Simulation summary

formula	system	functional	remark	mean effective co-ordination number of dysprosium	mean distance from Dy to its bonded neighbours [Å]	average q_Bader(Dy) [e]	Dy–Dy nearest-neighbour separation [Å]	smallest separation between dysprosium and a vacant oxygen site [Å]	mean change of the bond vectors well away from the dopants [Å]
freestanding (101)-oriented tetragonal Hf0.5Zr0.5O2 (P42/nmc) thin film with a thickness of 6 cation layers	Miller indices referred to a 3.6 × 3.6 × 5.2 Å cell, Hf and Zr alternating plane by plane, unpassivated, 2 Dy on Hf sites and 1 O vacancy per 45 Å² surface cell, dopants in the central layers	r²SCAN+rVV10	not checked against measurements; the doped film is only metastable	7.25	2.311	2.13	3.54	4.09	0.13